DFT results

| Crystal | System | Theory | Remark | Base-10 logarithm of the per-site net rate in s⁻¹ at 150 °C, assuming no competing reactions | Base-10 logarithm of the per-site net rate in s⁻¹ at 250 °C, assuming no competing reactions | Base-10 logarithm of the per-site net rate in s⁻¹ at 350 °C, assuming no competing reactions |
|---|---|---|---|---|---|---|
| OH-terminated amorphous SiO2 (4.1 OH nm⁻²) | reaction O-[C4H12NSi]* + MoCp2H2 → O-MoH(C5H5)2* + [C4H12NSi]H (MoCp2H2 = bis(cyclopentadienyl)dihydridomolybdenum) at a full inhibitor layer of bis(dimethylamino)dimethylsilane (bound by SiMe2(NMe2)2 + H* → SiC4H12N* + C2H7N; 2.1 per nm²), 1.45 nm² surface unit cell, gas-phase pressure of 10 Pa | transition-state theory on optB88-vdW//r²SCAN+rVV10 | not checked against measurements; from a constrained structure, not a true saddle; one patch of a glass that a learned potential made; the slab has a lower form; with estimated vibrations | -34.3 | -27.8 | -23.4 |